Calculated properties

trigonal AlMo<sub>2</sub>N<sub>4</sub>Zr (space group P3m1) | PET-OMAD-S (machine-learned potential) | polycrystalline shear modulus in the Voigt-Reuss-Hill approximation 55.15 GPa | VRH Young's modulus 151.9 GPa | elastic stiffness coefficient c<sub>11</sub> 241.8 GPa | elastic stiffness coefficient c<sub>12</sub> 148.5 GPa | elastic stiffness coefficient c<sub>13</sub> 175.9 GPa | elastic stiffness coefficient c<sub>33</sub> 480.6 GPa
SrPbSSe (space group P4/mmm) | DFT (r2SCAN) | calculated band gap 1.23 eV
Rb3TaTe2Po2 (space group Fmm2) | DFT (r2SCAN) | low-frequency dielectric constant 8.0
Nb2Ta2GeSi (space group P4mm) | hybrid DFT (HSE06) | electronic DOS in a window of about ±0.2 eV centered on the Fermi energy 0.381 states/eV per atom
hexagonal zinc oxide (ZnO) (space group P6<sub>3</sub>mc), +1% biaxial strain in the (11-20) plane | Tersoff (force field) (remark: without LO-TO splitting) | top zone-centre optical mode 667 cm⁻¹
hexagonal GeNaP (space group P6<sub>3</sub>mc) | DFT-PBEsol | elastic stiffness coefficient c<sub>13</sub> 17.99 GPa | elastic stiffness coefficient c<sub>33</sub> 61.66 GPa | elastic stiffness coefficient c<sub>44</sub> 17.60 GPa | ν (Hill average) 0.231 | aggregate compressional wave velocity V<sub>P</sub> 4.942 km s⁻¹ | S-wave velocity of the polycrystalline material 2.924 km s⁻¹
CaPt2Zn3 (space group P6/mmm) | hybrid DFT (HSE06) | calculated band gap 0.00 eV
monoclinic Cs<sub>3</sub>Li<sub>2</sub>P<sub>2</sub>Rb (space group Pm), +3% uniaxial strain along [100] | DFT (r2SCAN) (remark: without LO-TO splitting) | top zone-centre optical mode 504 cm⁻¹
monoclinic Al<sub>2</sub>CoNi (space group Cm) | optB88-vdW | electronic DOS in a window of about ±0.2 eV centered on the Fermi energy 0.569 states/eV per atom | Fermi velocity averaged over the Fermi surface 3.223 10⁵ m/s
orthorhombic Ca<sub>2</sub>MgRu<sub>2</sub> (space group Immm) | DFT (r2SCAN) | average volume per atom 21.9 Å^3/atom
monoclinic BiGe<sub>2</sub>InTe<sub>5</sub> (space group Cm) | rSCAN (remark: doubtful: it includes the strain energy of another functional's geometry) | E<sub>form</sub> -0.13 eV per atom
tetragonal BaHNaO (space group P4/nmm) | DFT-PBEsol | average volume per atom 16.8 Å^3/atom
monoclinic InO<sub>4</sub>Rh (space group P2<sub>1</sub>/c) | DFT (r2SCAN) | E<sub>form</sub> -1.10 eV per atom
SnGe4Si (space group P3m1) | optB88-vdW (remark: doubtful: it includes the strain energy of another functional's geometry) | E<sub>form</sub> 0.08 eV per atom
Na2HOCl (space group P21/m) | r²SCAN+D3(BJ) | E<sub>form</sub> -1.75 eV per atom
cubic BHfRu<sub>3</sub> (space group Pm-3m) | hybrid DFT (HSE06) | electronic DOS in a window of about ±0.2 eV centered on the Fermi energy 0.262 states/eV per atom